{"formula": "clean (0001) surface of ruthenium", "case": "surface Ru atom (bonded to 9 Ru, and to 2 C of the adsorbate; 0.1 Å above the adsorbate-free surface's top heavy atom; one of 2 alike) beside intact adsorbed HfCp2Cl2, surface concentration Γ = 0.99 nm⁻²", "xc": "RPBE ΔSCF on r²SCAN+rVV10 geometries", "remark": "its lab check passed, but had no case like this; partly dissociated, with a bond stretched by over 18%", "binding energy of the Ru 3d5/2 photoemission line (zero at the Fermi level, calibrated using one measured line) [eV]": 279.74, "E_B(Ru 3d5/2) − E_B(substrate Ru 3d5/2) [eV]": -0.25}